Calculated properties

HSE06 on r2SCAN geometries predicts that an In atom (neighbours O at 2.05, 2.06, 2.06 and 2.07 Å; H at 1.98 Å; nearest metal Zn at 2.98 Å; 1.98 Å from the defect) at interstitial H (charge 0; as H on metal; nearest metals Zn at 1.6 Å, In at 2.0 Å, Zn at 2.5 Å, Zn at 2.7 Å and Ga at 3.0 Å) in InGaZnO₄ in the amorphous state (remark: a learned potential made the glass; the structure isn't a minimum in HSE06; this form is never the stable one in HSE06) has a net s spin on the atom (in its PAW sphere) of -0.011 electrons, a net p spin on the atom (in its PAW sphere) of -0.005 electrons and a net d spin on the atom (in its PAW sphere) of 0.022 electrons.
HSE06 on r2SCAN geometries predicts that an H atom (neighbours Ga at 1.58 Å (which has 2 O); nearest O at 2.60 and 2.69 Å) at an O vacancy holding one H (charge 0; as H on metal; the missing O was bonded to 3 Ga; nearest metals Ga at 1.8 Å, Ga at 2.1 Å, Ga at 2.3 Å, Ga at 3.2 Å and Ga at 3.3 Å) in amorphous ternary oxide containing indium and gallium in a mole ratio of 1 to 5 (remark: a learned potential made the glass; it may ionize in a larger cell; this form is never the stable one in HSE06) has a net s spin on the atom (in its PAW sphere) of 0.019 electrons.